DFT results

| Formula | Space group | Method | Magnetic polarization J [T] | Spin polarization at E_F [%] |
|---|---|---|---|---|
| Fe2(PO4)3 | R-3c | r2SCAN+U | 0.62 | -100 |